Calculated properties

Formula  Space group  Functional  Remark  Result
Zn$_{3}$In  Cmcm, orthorhombic  DFT (r2SCAN)  -  unscreened Drude plasma energy 8.53 eV; smallest eigenvalue of the unscreened plasma frequency tensor 7.60 eV; ħω of the lowest plasmon 11.54 eV; LSPR quality factor −ε′/ε″ (λ = 633 nm) 1.0; solar absorptance of an opaque sample 16 %; visible light transmittance of a 10 nm film 8 %
Ba5Mo2N7  P-1  DFT (r2SCAN)  -  5p-projected electron count per Ba site in the occupied bands 5.9; Ba 5p-band center vs. VBM (occupied states) -13.10 eV; 4d-projected electron count per Mo site in the occupied bands 4.0; Mo 4d-band center vs. VBM (occupied states) -4.00 eV; 2p-projected electron count per N site in the occupied bands 4.3; N 2p-band center vs. VBM (occupied states) -2.74 eV
Zr$_{3}$AuC  Cmcm, orthorhombic  DFT (r2SCAN)  -  imaginary part of the interband dielectric function at 0.5 eV 47; imaginary part of the interband dielectric function at 0.75 eV 37; imaginary part of the interband dielectric function at 1 eV 31; imaginary part of the interband dielectric function at 1.25 eV 32; imaginary part of the interband dielectric function at 1.5 eV 26; imaginary part of the interband dielectric function at 2 eV 17
Y2VPt9  P4/mmm  DFT (r2SCAN)  -  cell volume per atom 16.4 Å3/atom
NiSbO2  R-3m  r2SCAN+U  -  ω$_{p}$ 4.08 eV; r.m.s. Fermi speed 6.44 ×10⁵ m/s; product of electrical resistivity ρ and carrier mean free path λ 21.3 ×10⁻¹⁶ Ω m²; lowest plasma frequency ω$_{p}$ 2.19 eV; highest plasma frequency ω$_{p}$ in any direction 4.75 eV; ρλ product along the best axis 16.2 ×10⁻¹⁶ Ω m²
CrRh4Al3  Pmmm  DFT (r2SCAN)  -  maximum sphere-projected spin moment 3.06 Bohr magnetons
PrPdSb  P63/mmc  DFT (r2SCAN)  -  incompressibility 89 GPa
La2O2(SeO4)  C2/c  DFT (r2SCAN)  -  shear modulus 41.1 GPa; elastic modulus (E) 110 GPa; ν 0.33; calculated density 5.81 g/cm^3; bulk modulus 109 GPa; universal anisotropy 0.68
Ac2NiO4  I4/mmm  r2SCAN+U  -  electron mass m* in the basal (ab) plane 0.44 m₀; electron m* (∥ c) 0.72 m₀
Pt5SiBi  P4/mmm  DFT (r2SCAN)  -  5d-projected electron count per Pt site in the occupied bands 9.0; DOS-weighted average of E − E$_{F}$ over occupied Pt 5d states -3.53 eV; 3p-projected electron count per Si site in the occupied bands 2.8; DOS-weighted average of E − E$_{F}$ over occupied Si 3p states -5.47 eV; 6s-projected electron count per Bi site in the occupied bands 1.8; DOS-weighted average of E − E$_{F}$ over occupied Bi 6s states -11.35 eV
IrZn  P$\bar{6}$m2, hexagonal  DFT (r2SCAN)  -  5d-projected electron count per Ir site in the occupied bands 8.3; DOS-weighted average of E − E$_{F}$ over occupied Ir 5d states -2.92 eV; 3d-projected electron count per Zn site in the occupied bands 10; DOS-weighted average of E − E$_{F}$ over occupied Zn 3d states -7.38 eV
CrPd$_{6}$Sn  P4/mmm, tetragonal  DFT (r2SCAN)  -  mean Bader atomic volume of chromium 10.9 Å³; mean Bader atomic volume of palladium 16.2 Å³; mean Bader atomic volume of tin 15.3 Å³
RbKRuCl$_{6}$  P312, trigonal  r2SCAN+rVV10  -  mean net atomic charge of Rb from Bader analysis 0.89 e; mean net atomic charge of K from Bader analysis 0.86 e; mean net atomic charge of Ru from Bader analysis 1.46 e; mean net atomic charge of Cl from Bader analysis -0.54 e
PdCu4Au  P21/m  DFT (r2SCAN)  -  mean net atomic charge of Pd from Bader analysis -0.26 e; mean net atomic charge of Cu from Bader analysis 0.19 e; mean net atomic charge of Au from Bader analysis -0.51 e
YFe$_{2}$AsN  Cmcm, orthorhombic  DFT (r2SCAN)  metallic, and in good metals electrons carry most of the heat  Pugh's ratio B/G 1.84; P-wave velocity V$_{P}$ 5.83 km/s; sound velocity v$_{T}$ (shear mode) 3.27 km/s; average sound speed v$_{avg}$ 3.64 km/s; θ$_{D}$ 449 K; theoretical minimum κ$_{L}$ 1.2 W/m·K
Ba$_{2}$RhAuN  P4/mmm, tetragonal  r2SCAN+rVV10  -  minimum rhodium–nitrogen bond distance d$_{min}$ 1.89 Å; minimum barium–nitrogen bond distance d$_{min}$ 2.84 Å; minimum barium–gold bond distance d$_{min}$ 3.41 Å
Y$_{3}$Pt$_{2}$CuIn$_{3}$  P$\bar{6}$2m, hexagonal  DFT (r2SCAN)  -  partial DOS of Y 4d states at E$_{F}$ per eV and Y atom 0.81; partial DOS of Pt 5d states at E$_{F}$ per eV and Pt atom 0.18; partial DOS of Cu 3d states at E$_{F}$ per eV and Cu atom 0.063; partial DOS of In 5s states at E$_{F}$ per eV and In atom 0.031; partial DOS of In 5p states at E$_{F}$ per eV and In atom 0.52
BaCaMgSbAs  Cmc21  r2SCAN+rVV10  -  V$_{zz}$(Ba) -3.14 ×10²¹ V/m²; asymmetry parameter of the electric field gradient at Ba 0.14; Ba quadrupolar coupling constant C$_{Q}$ (absolute value) 17.9 MHz; frequency of the uppermost Ba NQR line 8.99 MHz; V$_{zz}$(Ca) 1.49 ×10²¹ V/m²; asymmetry parameter of the electric field gradient at Ca 0.66
FeRuRhGe  F$\bar{4}$3m, cubic  DFT (r2SCAN)  -  ω$_{p}$ 4.14 eV; r.m.s. Fermi speed 4.20 ×10⁵ m/s; product of electrical resistivity ρ and carrier mean free path λ 17.4 ×10⁻¹⁶ Ω m²; spin polarization of the current 81 %
ZnGa$_{3}$ON$_{3}$  P1, triclinic  r2SCAN shifted to the HSE06 gap  -  calculated offset of the absorption onset above the band gap 0.06 eV; energy at which direct absorption first reaches 10 per micrometre 4.06 eV; optical absorption coefficient for vertical transitions at a wavelength of 589 nm 0.00 per μm; ideal solar cell efficiency for a 0.5 μm thick absorber with direct absorption only 9.0 %
C$_{3}$H$_{3}$BrN$_{2}$  P2$_{1}$/c, monoclinic  r2SCAN+rVV10  -  minimum hydrogen–nitrogen bond distance d$_{min}$ 1.05 Å; minimum carbon–hydrogen bond distance d$_{min}$ 1.08 Å; minimum carbon–nitrogen bond distance d$_{min}$ 1.33 Å; minimum carbon–bromine bond distance d$_{min}$ 1.88 Å
MnPt$_{3}$Se$_{8}$  R$\bar{3}$m, rhombohedral  r2SCAN+rVV10  -  mean net atomic charge of Mn from Bader analysis 1.15 e; mean net atomic charge of Pt from Bader analysis 0.19 e; mean net atomic charge of Se from Bader analysis -0.22 e
Fe$_{2}$NiIr  I4/mmm, tetragonal  DFT (r2SCAN)  -  cell volume per atom 12.3 Å3/atom
Ag$_{2}$MnGaSe$_{4}$  I$\bar{4}$, tetragonal  r2SCAN+rVV10  -  incompressibility 58 GPa